DFT results

1. CaNiCN (space group P4/nmm), O substituting for N, 1 in 8: LDA density of states within about 0.4 eV of the Fermi level 0.316 states/eV per atom
2. Mg4AlSn (space group P4/mmm), Hg substituting for Al, 1 in 4: PBEsol density of states within about 0.4 eV of the Fermi level 0.335 states/eV per atom
3. rhombohedral VRuCoSi3 (space group R3m), neutral interstitial H atom (H_i), 24-atom cell: PBEsol density of states within about 0.4 eV of the Fermi level 0.552 states/eV per atom
4. monoclinic Sc3Au2Ga4 (space group C2/m), Zn substitutional on Ga (Zn_Ga) (next to 1 Au and 2 Ga), 1 in 16: BEEF-vdW density of states within about 0.4 eV of the Fermi level 0.520 states/eV per atom